Li2OsO5 (I4mm) was studied in r2SCAN+rVV10, where its energy above competing phases equals 48 meV/atom.
Within r2SCAN, tetragonal Na3AsS4 (No. 114) is found to have an energy above competing phases of -31 meV/atom.
Within r2SCAN+rVV10, hexagonal CsLuO2 (No. 194) is found to have an energy above competing phases of -18 meV/atom.
Within r2SCAN+rVV10, monoclinic Rb2CdBr6 (No. 14) is found to have an energy above competing phases of 37 meV/atom.
Within r2SCAN, trigonal InTiAsO6 (No. 149) is found to have an energy above competing phases of 34 meV/atom.
Pd2Pt2Te (Cmcm) was studied in r2SCAN, where its energy above competing phases equals 70 meV/atom and its states at Fermi level equals 1.05 per eV per atom.
Within PBE, BaIr2Ga2 (I4/mmm) is found to have an energy above competing phases of -38 meV/atom.
orthorhombic BaAuSi (No. 71) was studied in r2SCAN, where its energy above competing phases equals 33 meV/atom and its states at Fermi level equals 0.51 per eV per atom.
rhombohedral Cs2PbB6O12 (No. 148) was studied in r2SCAN+rVV10, where its energy above competing phases equals 24 meV/atom.
HfZr2 (C2/m) was studied in r2SCAN, where its energy above competing phases equals 21 meV/atom and its states at Fermi level equals 0.72 per eV per atom.
Within r2SCAN+rVV10, hexagonal RbCdPO4 (No. 173) is found to have an energy above competing phases of 12 meV/atom.
rhombohedral NaReN2 (No. 160) was studied in r2SCAN, where its energy above competing phases equals 10 meV/atom.
ThCo2GaGe (I4mm) was studied in r2SCAN, where its energy above competing phases equals 25 meV/atom and its states at Fermi level equals 0.41 per eV per atom.
Within r2SCAN+rVV10, Be4GaAsTe4 (Imm2) is found to have an energy above competing phases of 16 meV/atom.
Within r2SCAN+rVV10, KCu4Te3 (P4/mmm) is found to have an energy above competing phases of 36 meV/atom and a states at Fermi level of 0.28 per eV per atom.
NpAl2Si (P4/mmm) was studied in r2SCAN, where its energy above competing phases equals 50 meV/atom and its states at Fermi level equals 0.79 per eV per atom.
Rb2CaH4 (I4/mmm) was studied in r2SCAN, where its energy above competing phases equals 4 meV/atom.
Within r2SCAN+rVV10, monoclinic Au3InBi (No. 14) is found to have an energy above competing phases of 40 meV/atom and a states at Fermi level of 0.37 per eV per atom.
Within r2SCAN+rVV10, hexagonal BSe (No. 186) is found to have an energy above competing phases of -97 meV/atom.
orthorhombic Fe3ZnAlB3 (No. 63) was studied in r2SCAN, where its energy above competing phases equals 21 meV/atom and its states at Fermi level equals 0.18 per eV per atom.
Within r2SCAN, rhombohedral LiCuNb2S4 (No. 166) is found to have an energy above competing phases of 61 meV/atom.
Within r2SCAN, monoclinic Na7Lu8AuS16 (No. 5) is found to have an energy above competing phases of 22 meV/atom.
Within r2SCAN+rVV10, tetragonal TiGeSi2O8 (No. 115) is found to have an energy above competing phases of 272 meV/atom.
Within r2SCAN+rVV10, monoclinic TlSbO2 (No. 11) is found to have an energy above competing phases of 15 meV/atom.
monoclinic Li11Rh7Pd4Ga22 (No. 12) was studied in r2SCAN, where its energy above competing phases equals 3 meV/atom and its states at Fermi level equals 0.34 per eV per atom.
Within r2SCAN, CaLaSi (P63/mmc) is found to have an energy above competing phases of 136 meV/atom and a states at Fermi level of 0.64 per eV per atom.